Computed values

| Formula | Space group | Functional | Result |
|---|---|---|---|
| Sc4FeGa | P-1 | DFT (r2SCAN) | electrons per atom (filled shells, Ga 4p) 2.9; band centre from the Fermi level (filled shells, Ga 4p) -1.77 eV |
| CuAu₂Zn | P4/mmm | DFT (r2SCAN) | field gradient Vzz (Cu) 0.72 ×10²¹ V/m²; field gradient's asymmetry (Cu) 0.00; quadrupole coupling size (Cu) 3.85 MHz; highest NQR line (Cu) 1.93 MHz; field gradient Vzz (Zn) -0.55 ×10²¹ V/m²; field gradient's asymmetry (Zn) 0.00 |